BiO2 (C2/c), -1.6% uniaxial strain along [100]
functional: DD-RSH-CAM
computed Eg^dir: 2.975 eV
observed: unstrained BiO2 (monoclinic, C2/c): optical gap = 2.0 eV (powder, UV-Vis diffuse reflectance)

tetragonal platinous sulfide (P4₂/mmc)
functional: r²SCAN
softest optical mode frequency at q = 0 (negative if unstable): 108.8 1/cm
isotropic average of the lattice thermal conductivity tensor at 300 K: 74.03 W/m·K
in-plane (⊥ c) lattice thermal conductivity at 300 K: 76.35 W/m·K
κL,c(300 K): 69.38 W/m·K
isotopically pure lattice thermal conductivity κ_pure at 300 K, averaged over x, y and z: 77.83 W/m·K